DFT results

When Ag1 B1 Pt3 (P-6m2) is calculated with DFT (r2SCAN), the lightness in the CIE L*a*b* color space is 81, the a* value is 0.00, the CIE 1976 b* coordinate is 10 and the C* (CIELAB color) is 10.

When As1 La2 O2 P1 Rh2 (P4mm) is calculated with DFT (r2SCAN), the lightness in the CIE L*a*b* color space is 68, the a* value is -3, the CIE 1976 b* coordinate is 3 and the C* (CIELAB color) is 5.

We ran DFT (r2SCAN) on CaAuZn4 (Cmcm) and found that its lightness in the CIE L*a*b* color space is 92, its a* value is -2, its CIE 1976 b* coordinate is 5 and its C* (CIELAB color) is 6.

When B3 Rh1 W3 (Cmcm) is calculated with DFT (r2SCAN), the lightness in the CIE L*a*b* color space is 81, the a* value is -1, the CIE 1976 b* coordinate is 4 and the C* (CIELAB color) is 5.